First-principles data

C₇H₇LiO₄ (P2₁/c, no. 14), N on the O site (N(O)), on the 4e position, fractional coordinates 0.24, 0.05, 0.25 by r2SCAN+rVV10 with HSE06 band edges → no. of unpaired e⁻ (charge +1) 0.00, no. of unpaired e⁻ (charge 0) 1, no. of unpaired e⁻ (charge -1) 0.00
Ta₂RuPtSn₂ (I4̄2d, no. 122), Ta vacancy (V(Ta)) by r2SCAN with HSE06 band edges → no. of unpaired e⁻ (charge +1) 0.00, no. of unpaired e⁻ (charge 0) 1, no. of unpaired e⁻ (charge -1) 0.00, no. of unpaired e⁻ (charge -2) 1